Calculated properties

* trigonal Ti3GaBe2 (space group P-3m1), (10-10) surface plane, film 7.3 angstroms in thickness: PBEsol mean distance to the closest neighbouring atom 2.455 Å, height difference between the highest and lowest nuclei in the film 5.723 Å, shortest interatomic contact 2.390 Å